Calculated properties

La-Pd-Al compound LaPdAl in P$\bar{6}$m2, No. 187, lattice parameters set to LaPdGa values by r2SCAN → computed band gap 0.00 eV
AsGaSeSi in P3m1, No. 156 by HSE06+D3(BJ) → electron effective mass 0.36 m_e
AlBN2 in Pm, at 5 GPa by HSE06 → computed band gap 2.66 eV
Ge$_{4}$S$_{2}$Se$_{5}$Te in P3m1, No. 156 by r²SCAN-L → density of states within about 0.4 eV of the Fermi level 0.285 states/eV per atom
In$_{2}$P$_{4}$SiZn in I$\bar{4}$2m, No. 121 by B3LYP+SOC → computed smallest direct gap 2.245 eV
indium gallium aluminum phosphide (InGa$_{3}$AlP$_{5}$) in Cm, No. 8 by r2SCAN → static dielectric constant 11.3
hafnium tin bismuth antimonide (Hf$_{4}$Sn$_{2}$Bi$_{5}$Sb) in Fmm2, No. 42 by MACE-MPA-0 (machine-learned potential) → shear modulus (Hill average) 32.79 GPa, Young's modulus (Hill average) 87.06 GPa, highest zone-centre vibration of the computed cell 164.7 cm⁻¹, energy of mixing from Hf2SnSb3 and Hf2SnBi3 in the P-4m2 structure 12.27 meV/atom, Poisson's ratio (Hill average) 0.328, longitudinal speed of sound in a polycrystal 3.348 km/s
AgCuHgSnS4 in I-4, +1.5% biaxial strain in the (100) plane by r2SCAN → lowest optical phonon at the zone centre (negative if imaginary) 32.16 cm⁻¹
Na$_{2}$PSe$_{4}$Tl in I$\bar{4}$2m, No. 121 by PBEsol → elastic constant C33 28.55 GPa, elastic constant C44 2.77 GPa, Poisson's ratio (Hill average) 0.394, longitudinal speed of sound in a polycrystal 2.543 km/s, transverse speed of sound in a polycrystal 1.066 km/s, elastic Debye temperature 119.4 K
CaPbF6 in Fm-3m, at 6 GPa by PBEsol → static dielectric constant 6.5
Ge$_{3}$Si$_{3}$Sn$_{2}$ in Pm, No. 6 by LDA → bulk modulus 70 GPa
barium magnesium arsenide (BaMg$_{2}$As$_{2}$) in I4/mmm, No. 139 by r2SCAN (remark: doubtful) → lattice thermal conductivity along the c axis at 300 K 1.601 W/(m K)
strontium palladium fluoride (SrPdF$_{6}$) in R$\bar{3}$, No. 148 by PBEsol → bulk modulus 11 GPa
Ag-Cu compound Ag$_{2}$Cu$_{3}$ in R$\bar{3}$m, No. 166 by MACE-MPA-0 (machine-learned potential) → bulk modulus 87 GPa
Lu-Ti-Al-Ga compound LuTi$_{2}$Al$_{3}$Ga in Fmm2, No. 42 by PET-OMAD-S (machine-learned potential) → volume 17.3 Å³/atom
Y2LuAlO in P4/mmm, at 5 GPa by MACE-MPA-0 (machine-learned potential) (remark: without LO-TO splitting) → highest zone-center phonon 406 cm-1
magnetite (iron(II,III) oxide) in Fd$\bar{3}$m, No. 227, +3% uniaxial deformation along [001], cell otherwise fixed by HSE06 → computed band gap 0.00 eV
lithium tin arsenide (LiSnAs) in R$\bar{3}$m, No. 166, (10$\bar{1}$0) in-plane biaxial strain of -2% by LDA → volume 20.5 Å³/atom
Zr2CS MAX phase in P63/mmc by r2SCAN → lattice constant a 3.427 Å, lattice constant c 12.20 Å, density 6.063 g/cm³, mean distance to the nearest neighbour 2.418 Å, shortest distance from Zr to its first shell of neighbours 2.326 Å, longest distance from Zr to its first shell of neighbours 2.326 Å [experiment: a = 3.4, c = 12.11 Å (hexagonal), density 6.2 g/cm³ (theoretical density from lattice parameters)]
Cr-Li compound CrLi$_{8}$ in I4/mmm, No. 139 by PBEsol → volume 18.9 Å³/atom
digallium pentatelluride in I4/m, No. 87, [001]–[110] shear strain: +1.2% by LDA → energy relative to the unstrained cell 0.251 meV/atom, shear stress 0.222 GPa
SnGe3S4 in Pm, +2.4% biaxial strain in the (001) plane by rVV10 → volume 23.9 Å³/atom
HgPbS in P3m1, on the lattice of HgSnS by PBEsol+D3(BJ) → density of states within about 0.2 eV of the Fermi level 0.180 states/eV per atom, mean Fermi velocity 6.853 10⁵ m/s
Sc2O2S in P-3m1 by PET-OMat-S+D3(BJ) (machine-learned potential) → lowest optical phonon at the zone centre (negative if imaginary) 187.2 cm⁻¹, mean lattice thermal conductivity at 300 K 15.83 W/(m K), lattice thermal conductivity across the c axis at 300 K 17.79 W/(m K), lattice thermal conductivity along the c axis at 300 K 11.91 W/(m K), mean lattice thermal conductivity at 300 K with a single isotope of each element 15.97 W/(m K)